formula & system & functional & remark & attacked-La Bader charge [e] & q$_{Bader}$(leaving O) [e] & net Bader charge on the reacting molecule's N [e] & Bader charge q(H) of the transferred atom [e] \\
\hline
amorphous phase of LaAlO$_{3}$ & reaction La-O + NH3 → La-NH2 + H-O of one molecule with one La-O bond, at one 2.45 Å bond picked as typical, with the attacked La bonded to 6 O, and the leaving O to 1 Al and 3 La at angles of 99°, 112° and 121° to the bond, at the transition state & r2SCAN+rVV10 & a learned potential made the glass; other bonds change too; the attacked bond doesn't fully break; a higher saddle may lie on the way & 2.16 & -1.47 & -1.51 & 0.54 \\